Computed values

We ran HSE on a (10-10)-oriented film of Li3YAs2 (film thickness ~11 Å, plane indexed on the ordered lattice, Na replacing the outermost Li atoms) and found that its E_vac − E_CBM is 2.63 eV.